Simulation summary

compound  method  remark  reaction energy (electronic) [eV]  reaction free energy at 200 °C with each gas at 1 bar [eV]  reaction free energy at 300 °C with each gas at 1 bar [eV]  reaction free energy at 400 °C with each gas at 1 bar [eV]
the reaction Ru(MeCp)2(g) + 17 CH3CH2OH(g) → Ru(s) + 17 CH3CHO(g) + 12 CH4(g)  rev-vdW-DF2  this method missed its lab check, putting depositions too far uphill  2.11  -8.08  -9.79  -11.49